We ran HSE on Na at an interstitial site in rocksalt magnesium oxide (charge state +1) and found that its on-site force constant of Na (in any direction) is 19.1 eV/Å².